First-principles data

r2SCAN+rVV10 gives Ga2GeO5 [No. 2] a shear elastic modulus of 87 GPa and a Young modulus of 221 GPa. r²SCAN gives the (101) surface of Li2PtIn8 intermetallic [No. 123] a workfunction of 4.0 eV. r²SCAN gives CuAg5 intermetallic [No. 123] a magnetization M of 0.0 μB/atom. HSE gives La3YO6 [R-3] an E (HSE06) of 130 GPa, a shear modulus (HSE06) of 49 GPa and a K of 126 GPa.